Computed values

Cs₂NaPS₄ [C2]; r2SCAN+rVV10; theoretical density 2.92 g/cm³; energy of cohesion 3.46 eV/atom
CaMg(TeO₃)₂ [R3̄]; r²SCAN; formation energy per atom -1.7 eV/atom
SiOSe [P2₁/c]; r2SCAN+rVV10; theoretical density 3.25 g/cm³; energy relative to competing phases 87 meV atom⁻¹; energy of cohesion 5.15 eV/atom
LiThRuSn [F4̄3m]; r²SCAN; net magnetization 0.0 μB/atom
dicesium trisulfide [Cmc2₁]; r2SCAN+rVV10, for one domain at 0 K; absolute value of the piezoelectric charge constant d_33 along the c axis 7.9 pC/N
TlCl [Pm-3m]; r²SCAN; formation energy per atom -1.2 eV/atom [measured: formation enthalpy = -204.1 kJ/mol (298 K)]
BAsO3 [R3c]; r²SCAN; formation energy per atom -1.8 eV/atom
Ga₂SeS [Pnma]; r2SCAN+D4, averaged at 300 K; ⟨m_h*⟩ 0.48 m_0
BaPdGa₃ [Cmcm]; r²SCAN; theoretical density 6.93 g/cm³; energy relative to competing phases 6 meV atom⁻¹; energy of cohesion 3.55 eV/atom; electronic DOS g(E_F) 0.34 per eV per atom
SbI₃Cl₈ [P1̄]; r2SCAN+rVV10; largest principal effective mass of holes 10.04 m_0; vertical energy spacing from the valence band edge to the next band below 0.56 eV; smallest vertical gap to the next band up among states near the conduction band edge 0.54 eV; minimum VB1–VB2 splitting over states near the VBM 0.26 eV; heavier-carrier mean m* 3.37 m_0
Li3Tl [Fm-3m]; r²SCAN; formation energy per atom -0.3 eV/atom
NICl [C2/m]; r2SCAN+rVV10; theoretical density 3.22 g/cm³; energy relative to competing phases 40 meV atom⁻¹; energy of cohesion 2.66 eV/atom